Formula; System; Theory; Remark; X-ray absorption cross-section σ at O K-edge peak 1 of 4 [Mb]; Peak absorption cross section at the oxygen K edge (2nd peak out of 4) [Mb]; O K-edge NEXAFS cross section at the 3rd of 4 maxima [Mb]; σ_abs at the 4th of 4 O K-edge maxima [Mb]
amorphous InGaZnO4 of low density (5.53 g/cm³); O atom (neighbours In at 2.06 Å (which has 6 O), In at 2.14 Å (5 O), In at 2.16 Å (6 O), In at 2.42 Å (6 O)), defect-free, quenched sample 4, 1 eV broadening, energy scale calibrated to ZnO's measured peak; LAK with a full core hole on r2SCAN geometries; "not checked against measurements; a learned potential made the glass"; 1.05; 0.59; 0.63; 0.56